CoCuIn8Pd2 [I4/mmm] was studied in LDA (remark: doubtful), where its mixing enthalpy with respect to P4/mmm PdCoIn4 and P4/mmm PdCuIn4 equals -7.682 meV per atom.